First-principles data

Within optB88-vdW, a freestanding sheet of HfZrSn2S8 (Pm) (layer number N = 1) is found to have a CBM depth below vacuum of 5.51 eV.
Within DFT (PBEsol), AuAlO2 (R-3m) is found to have a computed lowest direct band-gap energy E_dir of 1.821 eV.
Within DFT (PBEsol), a neutral Li interstitial in LiO (P-62m) (36-atom cell) is found to have a maximum host-atom displacement of 0.274 Å.
Within PBE+D3(BJ), Nb2Mo2S3Se2Te3 (Pm) is found to have a crystallographic density Dx of 6.692 g/cm³, a nearest-neighbor distance averaged over all atoms of 2.511 Å, a lattice parameter a of 5.861 Å, a b of 3.391 Å, a lattice parameter c of 12.77 Å and a lattice parameter β (conventional cell) of 97.36 degrees.
Neutral interstitial Ge (Ge_i) in Sn4GeSeTe4 (Cm) (pure-element reservoirs, 30-atom supercell) was studied in DFT (PBE) (remark: doubtful: it includes the strain energy of another functional's geometry), where its E_form equals 2.73 eV.
The (100) face of TiSnO4 (I-4m2) (7.8-Å-thick slab) was studied in PBEsol+U, where its E_vac − E_VBM equals 7.11 eV.
A neutral O vacancy (VO) (next to 1 Al and 2 Ga) in InGa2AlO6 (Cm) (30-atom simulation cell) was studied in HSE06@PBE, where its computed widest band gap in the vicinity of the Fermi level equals 2.600 eV and its computed HOMO-LUMO gap equals 2.600 eV.
ordered SiAs0.5P0.5 (Cm) was studied in PBE+D3(BJ), where its formation energy per atom equals -0.09 eV/atom.
Neutral interstitial Al (Al_i) in Al4GeO8 (C2/m) (26-atom simulation cell) was studied in DFT (PBEsol), where its net spin magnetisation per cell equals 1 μB and its largest atomic spin magnetic moment equals 0.052 μB.
Within DFT (PBE), the (001) surface of W2MoSi6 (C222) (13.3 Å film) is found to have a surface energy σ of 1.97 J m⁻².
A Ti substitutional on Sn (TiSn) (next to 6 S) in ordered SnS1.5Se0.5 (P3m1) ((0001)-oriented, in-plane biaxial strain of +1%, 1 of 8 sites doped) was studied in DFT-LDA, where its ΔE_sub equals -2.14 eV.
Within r2SCAN meta-GGA, Te substituting for I in K3ClI2 (P-3m1) (1 in 8) is found to have a computed widest band gap in the vicinity of the Fermi level of 3.275 eV and a computed HOMO-LUMO gap of 0.000 eV.
Within DFT (PBEsol), a neutral Zn vacancy (VZn) (site 1 of 2) in MgCdZn2O4 (P1) (32-atom simulation cell) is found to have a net spin magnetisation per cell of 2 μB and a largest atomic spin magnetic moment of 0.270 μB.
Within DFT (PBE), the (001) face of KSbS2 (C2/c) (11.9-Å-thick slab) is found to have an E_vac − E_VBM of 4.78 eV.
The (110) surface of zinc-blende InAs (F-43m) (10.9 Å film) was studied in DFT (PBE), where its surface energy σ equals 0.45 J m⁻². In the lab, the (110) surface of InAs (F-43m) shows a surface energy of 0.43 J/m² (single crystal, (110) face, indentation).
Within HSE06 hybrid DFT, a freestanding sheet of BiSc3Se2Te3S (remark: doubtful) is found to have an E_vac − E_VBM of 6.32 eV.
Within DFT-LDA, a freestanding sheet of GeSb2Se4 (R3m) (layer number N = 1) is found to have a formation energy per atom of -0.17 eV/atom.
CuNiTe2 (P-3m1) was studied in DFT (PBE), where its Debye temperature derived from elastic moduli equals 233.8 K.
A sheet of Sn2GeTe5Se was studied in PBE+D3(BJ) (remark: doubtful: it includes the strain energy of another functional's geometry), where its formation energy per atom equals 0.05 eV/atom.
The (10-10) surface of MoSiC2 (P63mc) (13.4 Å film) was studied in PET-OMAD-S (machine-learned potential), where its surface energy σ equals 1.72 J m⁻².
Within DFT (PBE), neutral interstitial Al (Al_i) in In2AlPAs2 (P3m1) (24-atom simulation cell) is found to have a maximum host-atom displacement of 0.119 Å.
Within DFT (PBEsol), Hf3Nb5C8 (Amm2) (remark: doubtful: it includes the strain energy of another functional's geometry) is found to have a formation energy per atom of -0.78 eV/atom.
Within DFT (PBE), ordered In0.8Ga0.2As (Imm2) (remark: doubtful) is found to have a polycrystalline shear modulus in the Voigt-Reuss-Hill approximation of 26.99 GPa, a Young's modulus E in the Hill approximation of 68.68 GPa, a Hill-averaged Poisson ratio of 0.272, a calculated Vickers hardness (empirical relation) of 4.075 GPa, a polycrystalline P-wave velocity of 4.037 km/s and a S-wave velocity of the polycrystalline material of 2.258 km/s.
The (010) face of Li2Au3Sn (C2/m) (8.4-Å-thick slab) was studied in DFT (PBE), where its nearest-neighbor distance averaged over all atoms equals 2.759 Å, its slab thickness d between the centres of the outermost atoms equals 6.617 Å and its minimum atomic pair distance r_min equals 2.720 Å.
Within DFT (PBEsol), the (010) face of AuCuSn8 (C222) (11.6-Å-thick slab) is found to have a work function of 4.07 eV.
BiSb5Te9 (Cm) was studied in r2SCAN+D3(BJ), where its volume per atom equals 33.1 A^3/atom.
A neutral H interstitial defect (H_i) in HfZrSe2Te2 (P3m1) (24-atom simulation cell) was studied in DFT (PBEsol), where its DOS near EF (about ±0.4 eV) equals 0.268 states/eV per atom.
A (010)-oriented film of HfVO4 (thickness ≈ 13 Å, indexed as {110} in the underlying tetragonal cell, S substituted for the outermost O) was studied in DFT-LDA, where its computed E_gap equals 0.00 eV.
The (001) face of AgCuF4 (P21/c) (8.0-Å-thick slab) was studied in PET-MAD-S 1.6 (machine-learned potential), where its surface energy σ equals 0.23 J m⁻².
Within PBE0@PBE, the (100) face of GaAl2P2N (Imm2) (7.2-Å-thick slab) is found to have a computed lowest direct band-gap energy E_dir of 2.240 eV.
AuSb2GaTe5 (P3m1) was studied in rVV10, where its DOS near EF (about ±0.4 eV) equals 0.438 states/eV per atom.
A (11-20) film of CdZnS2 (about 8 Å thick (on the ordered crystal's own axes), with Se for the outermost S) was studied in DFT (PBEsol), where its E_vac − E_VBM equals 6.03 eV.